DFT results

We ran HSE06 on Rb3NaMn2Cl8 (P-3m1) and found that its calculated energy band gap is 5.32 eV. When monoclinic Sc4Ti2C3S3 (C2/c, monoclinic) is calculated with HSE06, the calculated energy band gap is 0.00 eV. We ran HSE06 on monoclinic CsRbRu2S4 (Cm, monoclinic) and found that its calculated energy band gap is 1.02 eV. We ran HSE06 on tetragonal CuInGa4Te8 (P-42m, tetragonal) and found that its calculated energy band gap is 1.03 eV. We ran HSE06 on C8H9N3O2S2 (P-1) and found that its calculated energy band gap is 3.53 eV. When orthorhombic CaSeO4 (Cmce, orthorhombic) is calculated with GW (G0W0@r2SCAN), the calculated energy band gap is 7.34 eV. When Ba3YInS6 (R-3c) is calculated with HSE06, the calculated energy band gap is 3.46 eV. When hexagonal NbMoCo6 (P-6m2, hexagonal) is calculated with r2SCAN, the calculated energy band gap is 0.00 eV. We ran r2SCAN on orthorhombic CrCoP2 (Pmc2_1, orthorhombic) and found that its calculated energy band gap is 0.00 eV. When melilite-type Ca2ZnSi2O7 is calculated with HSE06, the calculated energy band gap is 5.92 eV. When hexagonal Pt3CrO8 (P6_3mc, hexagonal) is calculated with HSE06, the calculated energy band gap is 0.84 eV. We ran HSE06 on monoclinic CoFe2(AsO4)2(OH)2·4H2O (P2_1/c, monoclinic) and found that its calculated energy band gap is 3.00 eV. When orthorhombic BaSi6N8 (Imm2, orthorhombic) is calculated with r2SCAN, the calculated energy band gap is 3.78 eV. When triclinic Sr5Ti5O13 (P-1, triclinic) is calculated with HSE06, the calculated energy band gap is 0.73 eV. We ran HSE06 on trigonal NaTlCaCl6 (P-31c, trigonal) and found that its calculated energy band gap is 3.66 eV. When hexagonal GeNb3O6 (P6_3/mcm, hexagonal) is calculated with HSE06, the calculated energy band gap is 0.00 eV. When triclinic Ag2PHSe4 (P1, triclinic) is calculated with HSE06, the calculated energy band gap is 1.97 eV. We ran r2SCAN on tetragonal UCu2Ge2 (I4/mmm, tetragonal) and found that its calculated energy band gap is 0.00 eV. As measured, it has a band gap of 0 eV (ThCr2Si2 type, a metal, no gap). We ran HSE06 on Rb2CaPaTe4 (P2/m) and found that its calculated energy band gap is 2.07 eV. We ran HSE06 on orthorhombic FeInO3 (Pnma, orthorhombic) and found that its calculated energy band gap is 2.99 eV. We ran GW (G0W0@r2SCAN) on rhombohedral Y3BiO6 (R-3, rhombohedral) and found that its calculated energy band gap is 4.40 eV. When orthorhombic Rb2BaCeS4 (Imma, orthorhombic) is calculated with r2SCAN+rVV10, the calculated energy band gap is 1.07 eV. When SrPd2S3 (P41212) is calculated with HSE06, the calculated energy band gap is 1.90 eV. We ran r2SCAN on monoclinic LaZrF7 (P2_1, monoclinic) and found that its calculated energy band gap is 7.03 eV. When trigonal LaAlIrO6 (P-31c, trigonal) is calculated with HSE06, the calculated energy band gap is 1.85 eV. When rhombohedral YAg3F6 (R-3c, rhombohedral) is calculated with HSE06, the calculated energy band gap is 3.48 eV. When trigonal PbMgCoF6 (P-31c, trigonal) is calculated with HSE06, the calculated energy band gap is 5.05 eV. When Ba3CrNp2O9 (P-3m1) is calculated with r2SCAN, the calculated energy band gap is 0.53 eV. When BaBiCuSe3 (P21/m) is calculated with HSE06, the calculated energy band gap is 1.51 eV. When monoclinic Mn3FeCl8 (C2/m, monoclinic) is calculated with HSE06, the calculated energy band gap is 3.63 eV. We ran HSE06 on cubic CaLa7Mn8O24 (Pm-3m, cubic) and found that its calculated energy band gap is 0.00 eV. We ran HSE06 on orthorhombic AgMgUS4 (Imma, orthorhombic) and found that its calculated energy band gap is 1.87 eV.